DFT results

crystal, symmetry, case, functional, remark, result
fifth transition state in the aqueous cleavage of the B-N bond of B(NH2)(OH)-NHB(NH2)2 (a cluster model of boron nitride) by water, -, "3 further explicit waters, in pure water, associative path; at this point: B-N breaks", B3LYP-D4/C-PCM, -, B-N distance (bond to the leaving group) 2.105 Å; magnitude of the imaginary frequency 283 cm-1
SnF4(001), -, "reaction SnBr2* + F* + SiBr4(g) → SnBr3* + SiFBr3(g) at a top Sn atom (originally bonded to 6 F), 1.65 nm² cell", RPBE//r2SCAN+rVV10, not checked against measurements; a state may be metastable, reaction energy of the ligand's uptake -0.58 eV
amorphous Ga-Zn oxide (Ga:Zn = 2:1), -, "O atom (bonded to 2 Ga and 1 Zn; 3.36 Å from the defect) (the lower in shift of 2 such) at an O vacancy with two H 3.4 and 5.8 Å away (charge +2; as one H on metal and a hydroxyl; the missing O was bonded to 2 Ga and 1 Zn; the metals nearest to the vacant site are Ga at 1.7 Å, Ga at 2.0 Å, Zn at 2.2 Å, Ga at 3.3 Å and Zn at 3.4 Å)", r2SCAN meta-GGA, "not checked against measurements; a learned potential made the glass; includes a lasting rearrangement of the glass; without the cell's charged background, about 0.2 eV higher per unit of positive charge; with the core hole its sign may differ", initial-state O 1s binding-energy shift (relative to its element's mean in the defect-free film) 0.11 eV; initial-state O 1s binding-energy shift (relative to the same atom without the defect) 0.00 eV
SiH2N(C(CH3)(NCH3))(CH3) adsorbed on Ni/Si-terminated NiSi(010) (axes b < a < c), -, -, rev-vdW-DF2, -, longest C-N bond length within the adsorbate 1.53 Å; C-C bond length within the adsorbate 1.53 Å; N-Si bond length within the adsorbate 1.80 Å; longest Si-H bond length within the adsorbate 1.61 Å
a-InGaZnO4 terminated by OH at an areal density of 6.9 nm⁻², -, "band of the symmetric Si-C stretch of CH3 bonded to Si (one mode per cell) at the reacting site after the step O-H* + SiMe3(NMe2) → O-SiMe3* + HNMe2, cell area 1.2 nm²", DFT (PBEsol), "one small patch, and a learned potential made the glass; the product may have lower forms", mean length of the stretching bonds 1.875 Å
the gas-phase protolysis Rh(CH2CHCH2)3 + CH3SH → Rh(CH2CHCH2)2(CH3S) + CH3CHCH2, -, -, transition-state theory with Eckart tunneling on PBE0-D3(BJ)//ωB97X-D3(BJ), the same calculation in ωB97M-V missed its lab check on rates, "log10 of the rate constant in cm³ molecule⁻¹ s⁻¹ (100 °C, high-pressure limit) -16.0; log10 of the rate constant in cm³ molecule⁻¹ s⁻¹ (200 °C, high-pressure limit) -15.8; log10 of the rate constant in cm³ molecule⁻¹ s⁻¹ (300 °C, high-pressure limit) -15.7; log10 of the rate constant in cm³ molecule⁻¹ s⁻¹ (400 °C, high-pressure limit) -15.6"
molybdenum mononitride, "Pnma, no. 62", "He bound to the Mo vacancy, He adjacent to 6 N and 4 Mo", r2SCAN+rVV10 on rescaled r2SCAN geometries, not checked against measurements, "binding energy of interstitial He to the vacancy (positive if they attract, without zero-point energy) 3.12 eV; binding energy of interstitial He to the vacancy (positive if they attract, with zero-point energy from r2SCAN) 3.17 eV"
tantalum disilicide, "P6222, no. 180", N interstitial migration, RPBE on rescaled r2SCAN geometries, not checked against measurements; a lower path may have been missed, migration barrier for diffusion in three dimensions (without zero-point energy) 1.00 eV; migration barrier for diffusion in three dimensions (with zero-point energy from r2SCAN) 0.96 eV